1. H_i in an a-HfO<sub>2</sub> stack between TiN(001) electrodes with 5.2 O/nm² in excess, 9.9 Å from the electrode's outer plane at interface 1, in the amorphous HfO<sub>2</sub>, 8.6×10¹³ per cm²: LAK (remark: one site in one model; includes a wider rearrangement of the stack; only one void was searched; not checked against measurements) formation energy at the electrode's Fermi level (against H2 molecules) -0.42 eV